First-principles data

crystal	space group	system	method	result	experiment
Cu2NbAs2	P-3m1	-	HSE12s	mean atomic volume 16.3 Å³ per atom	-
CoPd8	I4/mmm	-	r2SCAN	magnetization M 0.58 Bohr magnetons per atom	-
AgInS₂	P3m1	-	HSE06	theoretical smallest valence-to-conduction band gap at the same k-point 1.983 eV	AgInS2 (chalcopyrite, I-42d): band gap = 1.9 eV (direct, at unspecified low temperature, electroreflectance)
AlB₂N₃	P4̄m2	+0.5% (001) biaxial strain	PBEsol	energy relative to the unstrained structure 0.636 meV/atom; ⟨σ∥⟩ (tension positive) 3.083 GPa	-